Computed values

[strained cells' stresses (r²SCAN+rVV10)] CdGaSbS in R3m: longitudinal elastic constant cl (input to AMSET) = 92 GPa
[strained cells' stresses (r²SCAN+rVV10)] CuAl5Te8 in P-42m: longitudinal elastic constant cl (input to AMSET) = 69 GPa
[strained cells' stresses (r²SCAN)] ordered Ge0.125Si0.875O2 in Immm: longitudinal elastic constant cl (input to AMSET) = 587 GPa
[strained cells' stresses (r²SCAN)] CaCd2O3 in Immm: longitudinal elastic constant cl (input to AMSET) = 219 GPa
[strained cells' stresses (r²SCAN+rVV10)] Ga4GeSb2Se in I-42m: longitudinal elastic constant cl (input to AMSET) = 107 GPa
[r²SCAN] ZnAlAsS in R3m, temperature: 900, carriers: electrons, doping: 19: longitudinal elastic constant cl (input to AMSET) = 128 GPa
[strained cells' stresses (r²SCAN+rVV10)] LaRhSe3 in Pnma: longitudinal elastic constant cl (input to AMSET) = 146 GPa
[strained cells' stresses (r²SCAN+rVV10)] wurtzite-derived CdGeN2: longitudinal elastic constant cl (input to AMSET) = 266 GPa
[strained cells' stresses (r²SCAN+rVV10)] AgZn2GaS4 in I-42m: longitudinal elastic constant cl (input to AMSET) = 114 GPa
[strained cells' stresses (r²SCAN)] CdGeO3 in C2/c: longitudinal elastic constant cl (input to AMSET) = 162 GPa
[strained cells' stresses (r²SCAN)] Ca2BiF in Cmcm, temperature: 900, bands: hse06, carriers: electrons, doping: 19: longitudinal elastic constant cl (input to AMSET) = 83 GPa
[strained cells' stresses (r²SCAN)] LiZn2GaS4 in I-42m: longitudinal elastic constant cl (input to AMSET) = 106 GPa
[strained cells' stresses (r²SCAN+rVV10)] Ga4GeAs2Te in I-42m: longitudinal elastic constant cl (input to AMSET) = 118 GPa
[strained cells' stresses (r²SCAN)] ordered Sr0.5Ca0.5P in P-62m: longitudinal elastic constant cl (input to AMSET) = 96 GPa
[strained cells' stresses (r²SCAN+D4)] AuSbS in Pca21: longitudinal elastic constant cl (input to AMSET) = 54 GPa
[strained cells' stresses (r²SCAN)] rock-salt ScN in Fm-3m: longitudinal elastic constant cl (input to AMSET) = 438 GPa
[strained cells' stresses (r²SCAN+rVV10)] ZnIn2SnP4 in I-42m: longitudinal elastic constant cl (input to AMSET) = 123 GPa
[strained cells' stresses (r²SCAN)] LaBO3 in Pnma: longitudinal elastic constant cl (input to AMSET) = 181 GPa
[strained cells' stresses (r²SCAN)] ordered CuIn0.5Ga0.5Se0.5S1.5 in P1: longitudinal elastic constant cl (input to AMSET) = 119 GPa
[strained cells' stresses (r²SCAN)] YNbO2(SeO3)2 in P21/c: longitudinal elastic constant cl (input to AMSET) = 57 GPa
[strained cells' stresses (r²SCAN+rVV10)] Sr2SiS4 in P21/m: longitudinal elastic constant cl (input to AMSET) = 70 GPa
[strained cells' stresses (r²SCAN+rVV10)] ordered ZnSe0.75S0.25 in P-43m, temperature: 600, bands: hse06, carriers: holes, doping: 19: longitudinal elastic constant cl (input to AMSET) = 112 GPa
[strained cells' stresses (r²SCAN+rVV10)] ullmannite-type BiIrSe: longitudinal elastic constant cl (input to AMSET) = 239 GPa
[strained cells' stresses (r²SCAN)] Ca3SnTe4 in R-3m, temperature: 600, bands: hse06, carriers: holes, doping: 19: longitudinal elastic constant cl (input to AMSET) = 75 GPa